Simulation summary

We ran GGA-PBEsol on ordered Ba0.5Sr0.5TiO3 [No. 44] (+0.75% (001) biaxial strain) and found that its distance from Ba to its farthest first-shell neighbor is 2.846 Å and its εzz (z normal to the (001) plane) is -0.406 %.